First-principles data

## gaseous SiMe2(nBu), name: butyldimethylsilicon
ωB97M-V//ωB97X-D3(BJ) results
change in the cation's energy on relaxing from the neutral's geometry: -1.31 eV
change in the anion's energy on relaxing from the neutral's geometry: -0.62 eV

## gaseous Fe(CO)2(NO), name: dicarbonyl(nitrosyl)iron
ωB97M-V//ωB97X-D3(BJ) results
remark: spin-contaminated
change in the cation's energy on relaxing from the neutral's geometry: -0.54 eV

## gaseous V(NMe2)4, name: tetrakis(dimethylamido)vanadium
ωB97M-V//ωB97X-D3(BJ) results
change in the cation's energy on relaxing from the neutral's geometry: -0.86 eV

## gaseous InCl2(NEtMe), name: dichloro(ethylmethylamido)indium
ωB97M-V//ωB97X-D3(BJ) results
remark: the ion is at best metastable
change in the cation's energy on relaxing from the neutral's geometry: -0.47 eV

## gaseous MoCl2, name: molybdenum dichloride
ωB97M-V//ωB97X-D3(BJ) results
change in the cation's energy on relaxing from the neutral's geometry: -0.20 eV
change in the anion's energy on relaxing from the neutral's geometry: -0.68 eV

## gaseous AlH(NiPr2), name: (diisopropylamido)hydridoaluminium
ωB97M-V//ωB97X-D3(BJ) results
change in the cation's energy on relaxing from the neutral's geometry: -1.37 eV
change in the anion's energy on relaxing from the neutral's geometry: -0.47 eV

## gaseous CoCl2(PMe3), name: dichloro(trimethylphosphine)cobalt
ωB97M-V//ωB97X-D3(BJ) results
remark: spin-contaminated
change in the cation's energy on relaxing from the neutral's geometry: -0.59 eV

## gaseous CoF2Cl, name: chlorodifluorocobalt
ωB97M-V//ωB97X-D3(BJ) results
remark: a ground state's spin is unsure
change in the cation's energy on relaxing from the neutral's geometry: -0.34 eV